DFT results

formula & space group & system & method & electron affinity [eV] \\
\hline
ordered Hg$_{0.5}$Zn$_{0.5}$Se & - & (100)-oriented film, ~11 Å thick ({10-10} of the parent hexagonal lattice), outermost Se replaced by Te & HSE06 & 4.1 \\
trigonal SrMg$_2$As$_2$ & P$\bar{3}$m1, no. 164 & (10$\bar{1}$1) facet, thickness t = 6.8 Å & PBEsol & 2.4 \\